Simulation summary

1. the reaction Mo(NH2)(CO)4* → Mo(NH2)(CO)3* + CO* on Mo/N-terminated β-Mo2N(001): harmonic transition-state theory on rev-vdW-DF2 (remark: this method missed its lab check on barriers; a ligand is bound by another atom than usual; the barrier may be far too high, as the path may not begin at the reactant's lowest pose) log₁₀ of the forward rate constant kf (s⁻¹) at 200 °C 8.7, log₁₀ of the forward rate constant kf (s⁻¹) at 300 °C 9.6, log₁₀ of the forward rate constant kf (s⁻¹) at 400 °C 10.2
2. monoclinic zirconia (space group P2_1/c), defect pair of a substitutional C impurity at the O site and a substitutional Sr impurity at the Zr site, defect charge +1, S = 1/2, O position (3 × Zr, d_avg = 2.09 Å), ~C1 point symmetry: HSE06 (remark: this charge is never the stable one) combined contribution of all carbon atoms to the net spin magnetisation 0.56 electrons, combined contribution of all oxygen atoms to the net spin magnetisation 0.29 electrons, combined contribution of all strontium atoms to the net spin magnetisation 0.01 electrons, combined contribution of all zirconium atoms to the net spin magnetisation 0.14 electrons
3. amorphous In-Ga-Zn oxide (In:Ga:Zn = 2:3:1), O atom (neighbours Zn at 2.01 Å (which has 3 O), In at 2.12 Å (5 O), In at 2.15 Å (6 O), In at 2.30 Å (6 O); 2.71 Å from the defect) at an O vacancy (charge 0; the missing O was bonded to 2 In, 1 Ga and 1 Zn; nearest metals Zn at 1.6 Å, Ga at 1.7 Å, In at 2.4 Å, In at 2.6 Å and In at 3.5 Å): r2SCAN with half a core hole (remark: such values missed their lab check; a learned potential made the glass) O K-edge NEXAFS onset shift referenced to the same atom without the defect -0.11 eV, centre-of-gravity shift of the O K-edge absorption spectrum with respect to the same atom in the defect-free cell -0.08 eV
4. amorphous ternary oxide containing indium and zinc in a mole ratio of 1 to 1, O atom (bonded to 1 In and 3 Zn; 3.32 Å from the defect) at an O vacancy (charge +2; the missing O was bonded to 2 In and 2 Zn; nearest metals In at 2.1 Å, In at 2.2 Å, Zn at 2.4 Å, Zn at 2.7 Å and Zn at 3.3 Å): r2SCAN (remark: such values missed their lab check; a learned potential made the glass) ¹⁷O QCC (C_Q) 2.98 MHz, EFG asymmetry parameter η 0.56
5. the reaction SiH2I2* → SiHI2* + H* on Si-terminated tetragonal MoSi2(112) precovered with 5.6 I per nm², 1.24 nm² cell: RPBE//rev-vdW-DF2 (remark: not checked against measurements; the surface itself rearranges; the layer rearranges into a higher form than its reference, and a lower one may exist; the search may have missed a lower arrangement of the layer) reaction energy E_rxn, non-interacting separate adsorbates 1.29 eV
6. amorphous ternary oxide containing indium and zinc in a mole ratio of 1 to 3, O atom (bonded to 3 Zn at 1.87 to 1.90 Å), pristine, quenched model 6: r2SCAN with semicore states (remark: such values missed their lab check; a learned potential made the glass) ¹⁷O QCC (C_Q) 4.19 MHz
7. clean Rh(111), C atom (bonded to H, 2 C and Co; one of 3 alike) of intact adsorbed CoCp2, 1.01 nm⁻² coverage: r2SCAN ΔSCF on r2SCAN+rVV10 geometries (remark: not checked against measurements; partly dissociated, with a bond stretched by over 18%; includes a rearrangement of the slab) shift in C 1s core ionisation energy (binding energy plus adsorbate-free surface work function) relative to carbon attached to 4 H in CH4 gas -1.31 eV, initial-state C 1s binding energy shift (vs. C bound to 4 H in gaseous CH4, work function of the adsorbate-free surface added) 2.57 eV, final-state (FS) term of the C 1s CLS (ref. C bound to 4 H in CH4 gas, adsorbate-free surface WF added) -3.88 eV
8. ordered Hf0.5Zr0.5O2 (space group Pc), defect pair of a substitutional Ti impurity at the Hf site and H at an interstitial site, polar orthorhombic phase, Hf and Zr in alternate (001) planes, charge -2, spin 1/2, about C1 symmetry, nucleus: H with 1 Zr at 1.96 Å, 1 Hf at 1.98 Å and 2 O at 2.13 to 2.15 Å, part of the defect, 2.59 Å from the atom with the most spin: PBEsol on HSE06 geometries ¹H Fermi contact coupling -2.75 MHz, ¹H dipolar hyperfine coupling T (A∥ = a_iso + 2T) 4.75 MHz, integrated spin magnetization in the atom's Voronoi volume 0.010 electrons